Calculated properties

formula	space group	system	method	result
InBiS2	P-6m2	-	r2SCAN	density of states N(E) averaged over approximately EF ± 0.2 eV 0.185 states/eV per atom; mean magnitude of the group velocity on the Fermi surface 4.135 10⁵ m/s
HfWSiPd	Pmmm	-	PBE	density of states N(E) averaged over approximately EF ± 0.2 eV 0.560 states/eV per atom
Ti2WSi2Ge4	C2	under uniaxial strain of +2.4% in the [010] direction, other dimensions fixed	r2SCAN	density of states N(E) averaged over approximately EF ± 0.2 eV 0.291 states/eV per atom; E(ε) − E(0) 7.367 meV atom⁻¹; stress along the uniaxial loading direction (positive for tension) 6.514 GPa
L12 HfRh3	-	(001) biaxial strain, ε = -2.4%	rev-vdW-DF2	density of states N(E) averaged over approximately EF ± 0.2 eV 0.885 states/eV per atom; mean magnitude of the group velocity on the Fermi surface 4.364 10⁵ m/s; E(ε) − E(0) 19.63 meV atom⁻¹; average in-plane stress (tensile positive) -8.825 GPa